tetragonal Ag4TiS4 (space group I-42m); optB88-vdW (remark: doubtful: it includes the strain energy of another functional's geometry); formation energy: -0.56 eV/atom
orthorhombic NbReCo2P2 (space group Pmn21); PBE; formation energy: -0.63 eV/atom